{"compound": "GeS", "space_group": "P63mc", "system": "at 2 GPa", "method": "r2SCAN meta-GGA", "enthalpy referenced to the rock salt (B1) polymorph [meV/atom]": 190.5}
{"compound": "LaAs", "space_group": "F-43m", "system": "at 1 GPa", "method": "DFT-LDA", "enthalpy referenced to the rock salt (B1) polymorph [meV/atom]": 651.0}
{"compound": "SmO", "space_group": "P63/mmc", "system": "under 12 GPa pressure", "method": "r2SCAN meta-GGA", "remark": "doubtful: it includes the strain energy of another functional's geometry", "enthalpy referenced to the rock salt (B1) polymorph [meV/atom]": 184.8}
{"compound": "LiF", "space_group": "F-43m", "system": "under 6 GPa pressure", "method": "DFT (PBE)", "remark": "doubtful: it includes the strain energy of another functional's geometry", "enthalpy referenced to the rock salt (B1) polymorph [meV/atom]": 73.07}